trigonal Sn₂CuAu(112̄0) (#164), 6.5 Å film
functional: DFT (LDA)
density of states within about 0.2 eV of the Fermi level: 0.638 states/eV per atom

monoclinic TiSiO₄ (#5)
functional: r2SCANh
calculated widest gap near the Fermi level: 5.338 eV
calculated gap between filled and empty levels: 5.338 eV

orthorhombic Li₂GeO₃(110) (#36), 4.8 Å film
functional: DFT (PBEsol)
electron affinity: 2.50 eV

monoclinic WNb₃S₄Se₄ (#8)
functional: PBE+D3(BJ)
calculated band gap: 0.00 eV